Simulation summary

We ran r2SCAN+rVV10 on SbSCl9 [C2/m] and found that its hole effective mass along b is 1.8 m₀, its hole eff. mass (11° from a) is 13 m₀ and its hole effective mass at 11° from the c* axis is 33 m₀.
We ran r2SCAN+rVV10 on C14H14O2Se2 [P-1] and found that its hole effective mass along a direction 14° from [10−1] is 1.7 m₀, its effective hole mass along a direction 9 degrees from the crystallographic b axis is 6.8 m₀ and its hole effective mass along a direction 17° from [101] is 19 m₀.
We ran r2SCAN+U shifted to the HSE06 gap on La3Fe2Cr2CmO12 [Pmm2] and found that its long-wavelength index of refraction is 2.24, its ε_inf is 5.03, its real part of the complex refractive index at 589 nm is 2.31, its Δn(λ → ∞) is 0.049, its Δn at 589 nm is 0.052 and its V-number is 24.
When NH4NaMnP2O7·3H2O [Cc] is calculated with r2SCAN+U, the electron effective mass at 4° from the normal to the ab plane is 0.50 m₀, the effective mass of electrons along the crystallographic b axis is 0.51 m₀ and the effective electron mass at 4° to the a direction is 0.52 m₀.
When SrAg8Zn4 [I4/mmm] is calculated with DFT-r2SCAN, the Re(ε) at 633 nm is -20 and the dielectric loss factor ε″ at 633 nm wavelength is 12.
When NbFePt4 [C2/m] is calculated with DFT-r2SCAN, the theoretical band gap in the presence of spin-orbit coupling is 0.00 eV.
We ran DFT-r2SCAN on SrZr5N7 [Cmcm] and found that its reflectance (λ = 450 nm) is 28 %, its reflectance (λ = 550 nm) is 22 %, its reflectance (λ = 633 nm) is 18 % and its reflectance (λ = 650 nm) is 17 %.
When Ba3Ir4Sn4 [I-43m] is calculated with DFT-r2SCAN (remark: metallic, and in good metals electrons carry most of the heat), the κe (Wiedemann–Franz, 300 K) is 9.2 W/mK, the B/G is 2.21, the longitudinal elastic wave velocity (vl) is 3.90 km/s, the sound velocity vT (shear mode) is 2.07 km/s, the average sound velocity is 2.31 km/s, the θ_Debye is 234 K and the minimum phonon thermal conductivity is 0.52 W/mK.
We ran DFT-r2SCAN on RhPt6In [C2/m] and found that its density of states at the Fermi energy is 1.05 per eV per atom.
When AlTi2O5 [Cmcm] is calculated with r2SCAN+U, the EFG Vzz (Al) is 0.36 ×10²¹ V/m², the electric field gradient asymmetry η at the aluminum nucleus is 0.74, the unsigned quadrupole coupling constant (QCC) of Al is 1.26 MHz, the highest nuclear quadrupole resonance frequency of aluminum is 0.349 MHz, the EFG Vzz (Ti) is -4.08 ×10²¹ V/m² and the electric field gradient asymmetry η at the titanium nucleus is 0.60.
When VCrP2 [P-3m1] is calculated with DFT-r2SCAN (remark: metallic, and in good metals electrons carry most of the heat), the B/G is 1.15, the longitudinal elastic wave velocity (vl) is 7.27 km/s, the sound velocity vT (shear mode) is 4.61 km/s, the average sound velocity is 5.07 km/s, the θ_Debye is 624 K and the minimum phonon thermal conductivity is 1.6 W/mK.
When Cs3ScNp2Se6 [C2/m] is calculated with r2SCAN+rVV10 shifted to the HSE06 gap, the theoretical E_onset − Eg is 0.25 eV, the lowest photon energy with direct absorption coefficient α_dir ≥ 10 μm⁻¹ is 2.05 eV, the absorption coefficient at 589 nm from direct transitions is 12 per μm and the ideal solar conversion efficiency of a 0.5 micron thick PV cell without phonon-assisted absorption is 23.9 %.
When La2MgAu4Ge3 [P-4m2] is calculated with DFT-r2SCAN, the average interband contribution to Im(ε) in the 800–2500 nm range is 30.
When Tb5Au2Bi [I4/mcm] is calculated with DFT-r2SCAN, the Re(ε) at 633 nm is -2.0 and the dielectric loss factor ε″ at 633 nm wavelength is 12.
We ran DFT-r2SCAN on CaIn3Sn [Cmcm] and found that its Im ε_inter at ħω = 0.5 eV is 118, its Im ε_inter at ħω = 0.75 eV is 71, its Im ε_inter at ħω = 1 eV is 59, its Im ε_inter at ħω = 1.25 eV is 40, its Im ε_inter at ħω = 1.5 eV is 36 and its Im ε_inter at ħω = 2 eV is 29.
When Cs5AgSb2 [R-3m] is calculated with r2SCAN+rVV10, the theoretical Eg is 1.4 eV.
When ScCuZn [P-6m2] is calculated with DFT-r2SCAN, the mean Bader basin volume V_Bader of Sc is 11.4 Å³, the mean Bader basin volume V_Bader of Cu is 18.5 Å³ and the mean Bader basin volume V_Bader of Zn is 18.5 Å³.
We ran r2SCAN+rVV10 on Sr2SnBiP [P21/m] and found that its shear modulus is 13.3 GPa, its Young's modulus E is 35.4 GPa, its Poisson's ratio is 0.33, its calculated density is 5.23 g/cm3, its bulk modulus is 33.7 GPa and its universal elastic anisotropy (AU) is 1.5.
When SrMgAl2 [Cmcm] is calculated with DFT-r2SCAN, the mean Bader basin volume V_Bader of Sr is 20.6 Å³, the mean Bader basin volume V_Bader of Mg is 9.8 Å³ and the mean Bader basin volume V_Bader of Al is 34.8 Å³.
When Sr5Mg2In [Pbam] is calculated with DFT-r2SCAN, the shortest Sr–In distance is 3.37 Å and the shortest Sr–Mg distance is 3.63 Å.
When (NH4)2Si(NH3)S3·2NH3 [P-1] is calculated with r2SCAN+rVV10, the enthalpy of formation is -0.5 eV atom⁻¹.
We ran DFT-r2SCAN on CaCuAl [Pnma] and found that its Re(ε) at 633 nm is -8.1 and its dielectric loss factor ε″ at 633 nm wavelength is 20.
We ran DFT-r2SCAN on Rh2HfIn [I4/mmm] and found that its 5p orbital population per In atom (occupied states) is 2.3 and its In 5p-band center vs. EF (occupied states) is -3.70 eV.
When ThRu2GeSi [I4mm] is calculated with DFT-r2SCAN, the lightness (L*) is 72, the color coordinate a* is 1, the b* coordinate in CIELAB colour space is 2 and the CIE 1976 a,b chroma is 2.
We ran DFT-HSE06 on KCuSc2S4 [Cmcm] and found that its theoretical Eg is 1.7 eV.
We ran DFT-r2SCAN on Y2ScB6 [Pbam] and found that its Im ε_inter at ħω = 3 eV is 11 and its Im ε_inter at ħω = 5 eV is 7.8.
We ran DFT-r2SCAN on Sr3NiZn3 [C2/m] and found that its shortest Ni–Zn distance is 2.46 Å, its first-neighbor distance r(Zn–Zn) is 2.70 Å and its shortest Sr–Zn distance is 3.13 Å.
When PdPt7Cu4 [P-3m1] is calculated with DFT-r2SCAN, the volume per atom is 14 Å³/atom.
We ran r2SCAN+rVV10 on KPaCl6 [C2/m] and found that its 3p orbital population per K atom (occupied states) is 6.0, its barycentre of the filled part of the K 3p band referenced to the valence band edge Ev is -11.59 eV, its 6d orbital population per Pa atom (occupied states) is 2.5, its 5f orbital population per Pa atom (occupied states) is 1.6, its barycentre of the filled part of the Pa 5f band referenced to the valence band edge Ev is -1.11 eV and its 3p orbital population per Cl atom (occupied states) is 5.3.
When NiIr [C2/m] is calculated with DFT-r2SCAN, the mean Bader charge on nickel atoms is 0.29 e and the mean Bader charge on iridium atoms is -0.29 e.
When ZnGaCl4 [P-1] is calculated with DFT-HSE06, the theoretical Eg is 4.2 eV.
We ran DFT-r2SCAN on RbLa2NbO6 [C2/m] and found that its EFG Vzz (Rb) is 6.06 ×10²¹ V/m², its electric field gradient asymmetry η at the rubidium nucleus is 0.33, its unsigned quadrupole coupling constant (QCC) of Rb is 19.6 MHz, its highest nuclear quadrupole resonance frequency of rubidium is 9.96 MHz, its EFG Vzz (Nb) is 9.12 ×10²¹ V/m² and its electric field gradient asymmetry η at the niobium nucleus is 0.01.